Simulation summary

monoclinic HfO$_{2}$ (P2$_{1}$/c), defect pair of Al substituting for Hf and a F interstitial, charge -1, spin 1/2, about C1 symmetry, nucleus: Hf with 7 O at 2.08 to 2.28 Å and 1 F at 2.12 Å, 2.19 Å from the atom with the most spin | r2SCAN on HSE06 geometries (remark: this charge is never the stable one; the isotropic part lacks core polarization) | A$_{iso}$(¹⁷⁷Hf): -20.5 MHz | ¹⁷⁷Hf anisotropic hyperfine parameter b (A∥ = a + 2b): -0.89 MHz